| formula | symmetry | case | functional | remark | result |
|---|---|---|---|---|---|
| amorphous SiO$_2$ with a surface Si-CH$_3$ density of 4.1 nm⁻² | - | etch step (*O)3Si(CH3) + H2O(g) → (*O)2Si(CH3)(OH) + *OH (H2O breaking the Si-O back bond), scission of the 1.66 Å bond at the Si with starting bonds Si-O 1.61, 1.64, 1.66 Å and Si-C 1.84 Å, in-plane cell area 1.45 nm² | transition-state theory on HSE06-D3(BJ)//r²SCAN+rVV10 with a CCSD(T) cluster correction | r2SCAN+rVV10 missed its lab check on barriers; may include the release of crowding strain; one patch of a glass that a learned potential made; one site of one small amorphous model | log10 of the reaction rate per free site in s⁻¹ from the gas phase at 1 Torr and 25 °C -20.7; log10 of the reaction rate per free site in s⁻¹ from the gas phase at 1 Torr and 250 °C -10.8; log10 of the reaction rate per free site in s⁻¹ from the gas phase at 1 Torr and 600 °C -5.3; log10(k/s⁻¹) for barrier crossing from the adsorbed state at 25 °C -17.0; log10(k/s⁻¹) for barrier crossing from the adsorbed state at 250 °C -4.7; log10(k/s⁻¹) for barrier crossing from the adsorbed state at 600 °C 1.8 |
| a-InGaZnO (In:Ga:Zn = 2:1:1) | - | O atom (bonded to 3 In and 1 Ga; 2.99 Å from the defect) at an O vacancy (charge 0; the missing O was bonded to 4 In; nearest metals In at 1.7 Å, In at 1.9 Å, In at 2.4 Å, In at 2.7 Å and In at 3.6 Å) | r²SCAN | not checked against measurements; a learned potential made the glass; with the core hole its sign may differ | ΔE$_B$(O 1s, initial state) with respect to the pristine-film O average 0.03 eV; initial-state contribution to the O 1s binding energy shift, referenced to the same atom with no defect present -0.20 eV |
| aqueous-phase scission of the germanium–oxygen bond in GeH$_2$(SiH$_3$)-OH (a molecular model for SiGe) by H$_3$PO$_4$ | - | 3 extra explicit H2O, [etchant] = 1 M, associative pathway | ωB97M-V/SMD//B3LYP-D4 | this method missed its lab check | reactant-complex free energy at 25 °C, referenced to the free reactants 17.2 kJ mol⁻¹; ΔG at 25 °C from the separated reactants to the first transition state (Ge–O bond formation with hydrogen transfer) 46.4 kJ mol⁻¹; free energy of the adduct intermediate relative to the isolated reactants at 25 °C 9.3 kJ mol⁻¹; G(product complex) − G(separated reactants) at 25 °C -2.2 kJ mol⁻¹ |
| 0.5 ML O(3-fold hollow)/Mo(110)-(2×1) | - | C atom (in C5MoO5; bonded to O and Mo, and to 3 Mo of the surface) of reacted Mo(CO)6 (split into C5MoO5 (on Mo and O) and CO (on Mo)), surface concentration Γ = 0.89 nm⁻² | r²SCAN+rVV10 | other products may be lower | internuclear distance of the carbon-oxygen bond 1.25 Å; internuclear distance of the carbon-molybdenum bond 2.21 Å; shortest adsorbate–surface C–Mo distance 2.14 Å; longest adsorbate–surface C–Mo bond 2.36 Å; Δz above the uppermost heavy atom of the adsorbate-free surface 0.5 Å |
| gaseous VCl3(NCO)⁺ | - | singlet, cation of: trichloro(isocyanato)vanadium | ωB97X-D3(BJ) | - | zero point energy (ZPE) 0.518 eV; minimum harmonic frequency ω$_{min}$ 40 cm⁻¹; maximum harmonic wavenumber ν̃_max 2358 cm⁻¹ |
| silicon | Fd-3m | shear displacement of 1/2[1-10] across the (111) slip plane, shuffle-set slip, ε$_{zz}$ = −3% (z along the slip-plane normal), with the work term for the corresponding constant stress | HSE06 on r²SCAN geometries | not checked against measurements | γ$_{us}$ (normal and lateral relaxation) 1758 mJ/m² |
| silicon interstitial in amorphous Ta$_{50}$C$_{25}$N$_{25}$ | - | largest interstitial voids as initial sites, relaxed, arithmetic mean over sites | r²SCAN | this method missed its lab check; a learned potential made the glass; other atoms move most in some hops; some hops don't start from their lowest state; the glass settled further at some sites; single hops understate the barrier to diffusion | energy barrier of the most facile single hop 1.74 eV; solution energy at the saddle point of the lowest-barrier hop, relative to bulk Si 2.41 eV |
| the gas-phase dissociation IrMe(CO) → Ir(CO) + CH3 | - | - | ωB97M-V//ωB97X-D3(BJ) | not checked against measurements | bond dissociation energy at 0 K 2.25 eV |
| ZrO(OH)⁻ + OH channel of dissociative attachment to ZrO(OH)$_2$ in the gas phase | - | - | ωB97M-V//ωB97X-D3(BJ) | not checked against measurements | thermochemical reaction threshold ΔE(0 K) 4.09 eV |
| adsorbed cyclo[C(CH(CH$_3$)$_2$)CH$_2$CH$_2$C(CH$_3$)CHCH] on the Ru(10-15) surface | - | - | r²SCAN+rVV10//rev-vdW-DF2 | the same calculation in rev-vdW-DF2 missed its lab check on binding energies | ΔG of adsorption at 200 °C and a pressure of 10 Pa, harmonic adsorbate model -2.37 eV; ΔG of adsorption at 300 °C and a pressure of 10 Pa, harmonic adsorbate model -2.06 eV; ΔG of adsorption at 400 °C and a pressure of 10 Pa, harmonic adsorbate model -1.75 eV |
| 4H-silicon carbide | P6$_3$mc | substitutional Fe on the Si site, lowest-energy structure taken separately for each charge | HSE | not checked against measurements | lowest of the three principal elastic dipole components, charge -1, Fermi level pinned to the VBM (positive = lattice dilation) 5.5 eV; second-largest principal value of the elastic dipole tensor P$_{ij}$ at q = -1 with the Fermi level at the valence band edge (positive sign for expansion) 5.5 eV; maximum eigenvalue of the elastic dipole tensor P$_{ij}$ for q = -1 and E$_F$ = E$_{VBM}$ (positive = expansive) 9.5 eV |
| amorphous InGaZnO4 (cooled at 270 K/ps) | - | In atom (bonded to 6 O; 3.97 Å from the defect) at an O vacancy (charge 0; the missing O was bonded to 1 In, 1 Ga and 2 Zn; nearest metals Zn at 1.7 Å, Zn at 1.7 Å, Ga at 1.7 Å, In at 2.4 Å and In at 3.4 Å) | r²SCAN | such values missed their lab check, which had only other elements; a learned potential made the glass; includes a lasting rearrangement of the glass | quadrupole coupling constant C_Q of ¹¹⁵In -145 MHz; η (EFG) 0.56 |
| clean (110) facet of W | - | reaction Hf(NMe2)4 → Hf(NMe2)3* + NMe2* (Hf(NMe2)4 = tetrakis(dimethylamido)hafnium) at a full inhibitor layer of trimethylamine (bound by NMe3 → C3H8N* + ½ H2; 3.4 per nm²), 1.48 nm² supercell, gas pressure 10 Pa | transition-state theory on rev-vdW-DF2//r²SCAN+rVV10 | not checked against measurements; no saddle was found; the inhibitors move aside, over an unknown barrier; the product can fall back, so it assumes a further step that takes 1 s; the products lie above the transition state; with estimated vibrations | log10 of the net rate per site in s⁻¹ at 150 °C, ignoring competing reactions -44.4; log10 of the net rate per site in s⁻¹ at 250 °C, ignoring competing reactions -39.7; log10 of the net rate per site in s⁻¹ at 350 °C, ignoring competing reactions -36.5 |
| reaction GeH(NH$_2$)(g) → Ge(NH$_2$)(g) + H(g) | - | - | B2GP-PLYP-D3(BJ)//ωB97X-D3(BJ) | not checked against measurements | bond dissociation energy at 0 K 2.85 eV |
| aqueous half-reaction [Fe(NH3)(H2O)5]³⁺ + e⁻ ⇌ [Fe(NH3)(H2O)5]²⁺ | - | - | r²SCAN-D4/SMD//B3LYP-D4 with no outer waters and a literature proton hydration energy | the same calculation in ωB97M-V/SMD missed its lab check; the method's mean absolute error on like measurements is 0.26 V | standard reduction potential vs. SHE 1.06 V |
| gas-phase dissociative electron attachment e⁻ + HfEtCl3 → HfCl3⁻ + C2H5 | - | - | CCSD(T)//ωB97X-D3(BJ) | not checked against measurements | thermochemical reaction threshold ΔE(0 K) 1.72 eV |